With revTPSS, we obtain for Fe₃B₂ (P4/mbm, No. 127) (remark: the magnetic order is undecided) a maximum magnetic moment on an individual atom of 2.15 μ_B, a μ_0M_s of 1.66 T and a magnitude of the spin polarisation P at the Fermi energy of 18 %.